DFT results

Ga(Ge) in a-Ge33.33O66.67 (site-averaged) was studied in r2SCAN (remark: the same calculation in HSE06 failed its lab check; a learned potential made the glass; only 2 of 6 sites gave a value), where its (-1/-2) thermodynamic transition level above the valence band edge equals 5.01 eV.

Within r2SCAN with HSE06's shift, amorphous 42.7ZrO2-12.4Ta2O5-22.5HfO2-22.5TiO2 (mol%) (remark: a learned potential made the glass) is found to have a calculated Tauc gap energy ET of 4.530 eV and a n(633 nm) of 2.168.

Within r2SCAN+rVV10, amorphous 28.2Ga2O3-24.4In2O3-47.3SnO2 (mol%) (remark: a learned potential made the glass) is found to have a κ_min (Cahill-Pohl, 300 K) of 0.95 W m-1 K-1, a Cahill-Pohl minimum thermal conductivity at high temperature of 1.1 W m-1 K-1, a speed of sound (longitudinal) of 5.15 km s⁻¹ and a transverse speed of sound of 2.66 km s⁻¹.

a-As38Se37Te25 was studied in r2SCAN+rVV10 (remark: a learned potential made the glass; its conductivities tend to be high), where its κ_min (Cahill-Pohl, 300 K) equals 0.25 W m-1 K-1, its Cahill-Pohl minimum thermal conductivity at high temperature equals 0.25 W m-1 K-1, its speed of sound (longitudinal) equals 2.17 km s⁻¹ and its transverse speed of sound equals 1.13 km s⁻¹.

Within r2SCAN+rVV10, a-C48H27B25 (2.213 g/cc) (remark: a learned potential made the glass; the glass is under strong stress) is found to have a harmonic heat capacity at 100 K of 0.164 J/g·K, a harmonic heat capacity at 150 K of 0.350 J/g·K, a harmonic heat capacity at 200 K of 0.558 J/g·K, a harmonic heat capacity at 250 K of 0.773 J/g·K, a harmonic heat capacity at 300 K of 0.983 J/g·K and a harmonic heat capacity at 400 K of 1.35 J/g·K.

Within r2SCAN, amorphous 81SiO2-19B2O3 (mol%) (remark: a learned potential made the glass) is found to have a dielectric constant κ (static) of 3.588.

Within r2SCAN+rVV10, a-Si0.78Zr0.22O0.706N0.863 (remark: a learned potential made the glass) is found to have a κ_min (Cahill-Pohl, 300 K) of 1.3 W m-1 K-1, a Cahill-Pohl minimum thermal conductivity at high temperature of 1.6 W m-1 K-1, a speed of sound (longitudinal) of 7.50 km s⁻¹ and a transverse speed of sound of 4.18 km s⁻¹.

amorphous 60.7Al2O3-26.2Ta2O5-13.1HfO2 (mol%) was studied in r2SCAN with HSE06's shift (remark: a learned potential made the glass), where its calculated Tauc gap energy ET equals 5.012 eV and its n(633 nm) equals 1.819.

amorphous 47.2Al2O3-42.5ZnO-10.2P2O5 (mol%) was studied in r2SCAN (remark: a learned potential made the glass), where its dielectric constant κ (static) equals 7.621.

a-Ge30S40Se30 was studied in r2SCAN+rVV10 (remark: a learned potential made the glass), where its harmonic heat capacity at 100 K equals 0.242 J/g·K, its harmonic heat capacity at 150 K equals 0.308 J/g·K, its harmonic heat capacity at 200 K equals 0.348 J/g·K, its harmonic heat capacity at 250 K equals 0.372 J/g·K, its harmonic heat capacity at 300 K equals 0.387 J/g·K and its harmonic heat capacity at 400 K equals 0.404 J/g·K.

amorphous 56.8ZrO2-18.3Al2O3-24.9HfO2 (mol%) was studied in r2SCAN+rVV10 (remark: a learned potential made the glass; this method failed its lab check; its conductivities tend to be low), where its AF thermal conductivity at 600 K equals 1.13 W m-1 K-1.

a-Ge40As21Te39 was studied in r2SCAN+rVV10 (remark: a learned potential made the glass), where its harmonic heat capacity at 500 K equals 0.260 J/g·K and its harmonic heat capacity at 600 K equals 0.261 J/g·K.

Within HSE06, Pt on Si's site in amorphous Si4O5N2 (mean over sites) (remark: this method failed its lab check in oxides; a learned potential made the glass; HSE06 spreads holes too much in silica) is found to have an effective electron–electron correlation energy U (charge state -1) of 1.48 eV.

a-Ge30As10Se60 was studied in r2SCAN+D3 (remark: a learned potential made the glass), where its ΔEf equals -0.149 eV/atom.

Within r2SCAN+rVV10, amorphous 70TeO2–30B2O3 (mol%) (remark: a learned potential made the glass) is found to have an average B Born effective charge Z* of 2.54 e, an average O Born effective charge Z* of -1.94 e and an average Te Born effective charge Z* of 4.18 e.

Within r2SCAN+rVV10, amorphous 71Nb2O5-29Bi2O3 (mol%) (remark: a learned potential made the glass; this method failed its lab check; its conductivities tend to be low) is found to have an AF thermal conductivity at 600 K of 0.754 W m-1 K-1.

a-Zr50Mo38N12 was studied in r2SCAN (remark: a learned potential made the glass; some cells are partly ordered; not converged), where its absolute thermoelectric power at 300 K equals 0.2 uV/K.

amorphous 62Nb2O5-38La2O3 (mol%) was studied in r2SCAN+rVV10 (remark: a learned potential made the glass; this method failed its lab check; its conductivities tend to be low), where its AF thermal conductivity at 600 K equals 0.817 W m-1 K-1.

Within r2SCAN+rVV10, amorphous 60.1HfO2-21Ta2O5-18.9Lu2O3 (mol%) (remark: a learned potential made the glass) is found to have an average Hf Born effective charge Z* of 5.04 e, an average Lu Born effective charge Z* of 3.87 e, an average O Born effective charge Z* of -2.46 e and an average Ta Born effective charge Z* of 5.73 e.

Within r2SCAN+rVV10, amorphous 28.9Ta2O5-19.3La2O3-32.6ZrO2-19.3HfO2 (mol%) (remark: a learned potential made the glass) is found to have a mass density of 7.173 g/cc, an E-modulus of 101.036 GPa, a mean number of nearest neighbours around a cation of 6.418, an average bond length of 2.182 Å and an energy of formation of -3.460 eV/atom.

a-Si0.79Al0.21O1.219N0.451 was studied in r2SCAN+rVV10 (remark: a learned potential made the glass), where its κ_min (Cahill-Pohl, 300 K) equals 1.3 W m-1 K-1, its Cahill-Pohl minimum thermal conductivity at high temperature equals 1.6 W m-1 K-1, its speed of sound (longitudinal) equals 7.34 km s⁻¹ and its transverse speed of sound equals 4.22 km s⁻¹.

amorphous 83.3TiO2-11.1Nb2O5-5.6GeO2 (mol%) was studied in r2SCAN with HSE06's shift (remark: a learned potential made the glass), where its calculated Tauc gap energy ET equals 4.084 eV and its n(633 nm) equals 2.301.

a-As40Si7Se32.3Te20.7 was studied in r2SCAN+D3 (remark: a learned potential made the glass), where its ΔEf equals -0.025 eV/atom.

a-W55P24Si21 was studied in r2SCAN (remark: a learned potential made the glass), where its mass density equals 12.6 g/cc.